At the r2SCAN level, a vacancy of O next to a vacancy of O in wurtzite BeO (P63mc) (charge +2) (remark: the vacancy's electrons may be shared out unevenly) shows a net atomic charge from Bader analysis for one Be atom 1.3 Å from the center of the defect of 0.37 e, a mean Bader charge on 3 Be atoms at 2.1 Å from the defect centre of 1.67 e, a mean Bader charge on 4 O atoms at 2.3 Å from the defect centre of -1.75 e, a net atomic charge from Bader analysis for one Be atom 2.9 Å from the center of the defect of 1.66 e, a mean Bader charge on 2 Be atoms at 3.0 Å from the defect centre of 1.70 e and a mean Bader charge on 2 O atoms at 3.3 Å from the defect centre of -1.75 e.